First-principles data

An O atom (bonded to 2 In and 1 Zn; 2.81 Å from the defect) at an O vacancy holding one H (charge -1; as H on metal; the missing O was bonded to 1 In, 1 Ga and 1 Zn; nearest metals Zn at 2.0 Å, In at 2.1 Å, Ga at 2.2 Å, Ga at 2.6 Å and Ga at 2.9 Å) in amorphous InGaZnO4 was studied in r2SCAN meta-GGA (remark: not checked against measurements; a learned potential made the glass; it may ionize in a larger cell; metals trap two of the electrons, and in HSE06 such forms are almost never as stable as charge +1; without the cell's charged background, about 0.2 eV higher per unit of positive charge; with the core hole its sign may differ), where its initial-state contribution to the O 1s binding energy shift from the average over O atoms in the defect-free film equals -0.37 eV and its initial-state O 1s core-level binding energy shift relative to the same atom in the defect-free structure equals -0.09 eV.